1. B6N5P (Cm), -1% biaxial strain in the (010) plane: GFN1-xTB (tight binding) volume 6.8 Å³/atom